Simulation summary

Q: What does r2SCAN+D3(BJ) give for a 2D form of HfTiSe2Te2 (Pm) (layer count 1) (remark: doubtful)?
A: The electron work function is 5.0 eV.

Q: What does HSE06 give for the ThPdSn (1 1 0) surface (F-43m) (film 7.1 angstroms in thickness) (remark: doubtful)?
A: The electron work function is 3.5 eV.

Task: estimate the PBEsol result for a neutral germanium-site vacancy (next to 2 S and 3 Se) in a sheet of Ge4SSe3 (32-site supercell).
Answer: electron work function 4.8 eV

Task: estimate the WC result for the (010) surface of MoMn (Cmmm) (16.9 Å film) (remark: doubtful).
Answer: electron work function 4.3 eV

Task: estimate the PBEsol result for the V2CSi (11-20) surface (R-3m) (film 4.3 angstroms in thickness).
Answer: electron work function 4.0 eV

Task: estimate the PBE result for the YInN2 (1 0 0) surface (P4/nmm) (film 8.6 angstroms in thickness).
Answer: electron work function 3.8 eV

Task: estimate the PBE result for the (100) surface of Ru2GeSi (P21) (9.5 Å film).
Answer: electron work function 4.6 eV

Experimentally, Pb (Fm-3m) has a work function of 4.14 eV (photoelectric).
Task: estimate the LDA result for the (0001) surface of hcp Pb (P63/mmc) (8.8 Å film).
Answer: electron work function 4.3 eV

Q: What does r2SCAN give for the (100) surface of HfZrN (Cmmm) (15.0 Å film)?
A: The electron work function is 3.6 eV.

Q: What does PBE give for the (001) surface of RhGe (Pnma) (13.0 Å film)?
A: The electron work function is 4.5 eV.

In the lab, TiSi2 (Fddd) shows a work function of 4 eV.
Q: What does PBEsol give for the C49-TiSi2 (0 0 1) surface (film 5.3 angstroms in thickness)?
A: The electron work function is 4.5 eV.

Q: What does PBE give for a film with its surfaces parallel to the (100) planes of GaAl3 (≈13-Å-thick layer, film plane {211} in the underlying cubic frame, outermost Ga exchanged for Ge)?
A: The electron work function is 4.3 eV.